Compound & Space group & Theory & Crystal density [g cm⁻³] & Mean nearest-neighbor separation [angstrom] & a [angstrom] & Lattice parameter b [angstrom] & Lattice constant c [angstrom] & Mean distance d$_{avg}$ of the 6 nearest atoms from the Zr site [angstrom] \\
\hline
ZrGeO$_{4}$ & Pmn2$_{1}$ & PBEsol & 5.689 & 1.943 & 3.094 & 9.316 & 4.615 & 2.077 \\